According to DFT-HSE06, Si on Hf's site next to interstitial N in monoclinic HfO2 [P21/c] (charge 0, spin 1/2, about C1 symmetry, nucleus: N with 1 O at 1.33 Å, 1 Si at 1.87 Å and 2 Hf at 2.32 to 2.77 Å, part of the defect and with the most spin) (remark: this charge is never the stable one) has an atomic p spin population ρp (PAW sphere) of 0.480 electrons.
At the DFT-HSE06 level, carbon on the oxygen site neighboring boron on the silicon site in quartz (SiO2) [P3221] (charge -1, spin 1, about C1 symmetry, nucleus: O with 1 B at 1.47 Å and 1 Si at 1.57 Å, 2.5 Å from the atom with the most spin) shows an atomic p spin population ρp (PAW sphere) of 0.020 electrons.
At the DFT-HSE06 level, lanthanum on the aluminum site in alpha-Al2O3 [R-3c] (charge +1, spin 1/2, about C1 symmetry, nucleus: O with 4 Al at 1.86 to 1.98 Å, 2.59 Å from the atom with the most spin) shows an atomic p spin population ρp (PAW sphere) of 0.021 electrons.